We ran GGA-PBEsol on interstitial C at the coincidence interface of Al-terminated θ-CuAl2(001) with TiN(001) (one solute atom per 0.72 nm², matched at 1:4 surface cells, rotated by 0°, TiN strained by 0.3% and 0.3%) (remark: not checked against measurements; an idealized interface, with no sites tried inside the TiN) and found that its E$_{seg}$,min (bulk interstitial reference in CuAl$_2$, negative = bound) is -0.09 eV.